formula; symmetry; case; method; remark; result
Os; P63/mmc; in tension along [2-1-10], other stresses relaxed; RPBE; not checked against measurements; nominal tensile strain at the stress maximum 12.5 %
hafnium silicate; I41/amd; V_O–Si_Hf pair, charge -1, spin 1/2, about C1 symmetry, nucleus: O with 1 Si at 1.61 Å and 1 Hf at 2.02 Å, 2.54 Å from the atom with the most spin; r2SCAN on HSE06 geometries; -; "¹⁷O NQCC -3.13 MHz; N↑ − N↓ in the atom's Voronoi cell 0.039 electrons"
amorphous HfO2 on an amorphous In3GaZn2O8 substrate; -; "Zn atom (bonded to 4 O at 1.86 to 2.02 Å; 2.0 Å from the defect's centre; 1.9 Å into the amorphous In3GaZn2O8 from the interface) at N on O's site with added H (charge +5; spin moment 1 μB; 1.8 Å into the amorphous In3GaZn2O8 from the interface) in a stack"; DFT-HSE06; "one small model of the interface; includes a wider rearrangement of the stack; atoms move off their sites"; IAO atomic charge of zinc in the electronic ground state 1.52 e
non-crystalline InGaZnO4 formed by cooling at 3 kelvin per picosecond; -; O atom (bonded to 1 In, 1 Ga and 1 Zn at 1.82 to 2.07 Å) (the lower in coupling of 2 such), pristine structure from quench run 6; DFT-r2SCAN; "such values missed their lab check; a learned potential made the glass"; "¹⁷O quadrupole coupling constant (C_Q) 4.71 MHz; asymmetry parameter η of the electric field gradient tensor 0.21"
In-Ga-Zn oxide (amorphous, 3:2:1 metal atomic ratio); -; "metal with a share of the trapped electrons at interstitial H (charge -1; with two electrons trapped on metals)"; HSE06 ΔSCF on r2SCAN geometries; "not checked against measurements; a learned potential made the glass; most sites may ionize in a larger cell; some sites include a lasting rearrangement of the glass; most sites are probably less stable than at charge +1"; 1σ width of the In 3d core-level shift (CLS) distribution for the 45 sites where that species is In 0.25 eV
c-boron nitride; -; V_B–Si_B pair, minimum-energy configuration at every charge state; DFT-r2SCAN; not checked against measurements; "relaxation volume in charge state -2 with the Fermi level at the valence band maximum 9.2 Å3; relaxation volume of the defect with charge -2, electron chemical potential at the CBM 8.1 Å3; lower bound over defect orientations of the formation energy change per unit tensile biaxial strain in the (001) plane, charge -2, Fermi level at VBM -377 meV/%; upper bound over defect orientations of the formation energy change per unit tensile biaxial strain in the (001) plane, charge -2, Fermi level at VBM -305 meV/%; dE_f/dε for uniaxial stress ∥ [110] (ε > 0 in tension, q = -2, EF = E_VBM, min. over orientations) -211 meV/%; maximum strain derivative of the defect formation energy over orientations, uniaxial tension along [110], charge state -2, Fermi level at the VBM -125 meV/%"
rhodium silicide; Pnma; Sb diffusion by exchange with a vacancy, substitutional on the Si site, paired with a Si vacancy, b < a < c setting; optB86b-vdW on r2SCAN geometries; "not checked against measurements; activation energies built on it missed their lab check"; "energy barrier for migration parallel to [010] 1.49 eV; upper bound on the 3D migration barrier 2.84 eV; highest saddle-point energy for solute jumps, relative to the most stable solute–vacancy pair 1.49 eV"
fluorinated monoclinic ZrO2(-111), with 18.0 F per nm²; -; "ligand transfer F* + SiCl4 → Cl* + SiFCl3, which hands Cl to a top Zr atom (originally bonded to 5 F and 3 O; already with 2 Cl in place of as many F), 1.33 nm² cell"; r2SCAN+rVV10; "the starting surface has a lower form; the surface is metastable, as it has a lower form"; length of the newly formed Cl-Zr bond in the product 2.61 Å
WSi2; -; step along [1-11] on the (110) surface, C11b structure, unreconstructed, one layer high, from the vicinal (4 3 -1) surface with terraces 13.7 Å wide, second lowest-energy edge termination in PBEsol at midway chemical potentials, whose least coordinated atom is Si with 5 neighbours, with 1 more Si atom per period than the crystal and its terraces would have; LDA on rescaled PBEsol geometries; the same calculation in r2SCAN+rVV10 missed its lab check; "step energy per repeat unit at the midpoint of the pure-element chemical potential limits 531 meV; step formation energy β per unit length (chemical potentials halfway between the elemental limits) 117.8 meV/Å; ledge energy per edge period in equilibrium with a pure tungsten reservoir 855 meV; ledge energy per edge period in equilibrium with a pure silicon reservoir 206 meV"
formation of CH2* and O* from HCHO* on the Ru(0001) slab with Cp preadsorbed at a surface density of 1.9 nm⁻²; -; periodic surface cell of 1.59 square nanometres; rev-vdW-DF2; -; "C–O distance in the transition state, breaking bond 2.02 Å; magnitude of the imaginary frequency at the transition state in the rigid-slab approximation 445 cm^-1; net adsorbate charge at the transition state from Bader analysis -0.92 e; ZPE correction to the forward barrier -0.01 eV"
PbZrO3; Pbam; Ru on Zr's site, with the pure elements as reservoirs; rev-vdW-DF2 with HSE06 band edges; not checked against measurements; "energy of defect formation with the Fermi level at the gap centre 8.05 eV; favored charge state for the Fermi level at the gap center 0.00 e"
the gas-phase protolysis SiH3N(CH3)2 + H2O2 → SiH2(N(CH3)2)(OOH) + H2; -; -; ωB97X-D3(BJ); -; "Si–O internuclear separation for the new bond in the first-listed product 1.69 Å; MBO of the newly formed Si–O bond in product 1 1.11; Hirshfeld charge of Si in the first product 0.40 e; new H-H bond length (product 2) 0.76 Å; MBO(H–H) for the new bond in product 2 1.00"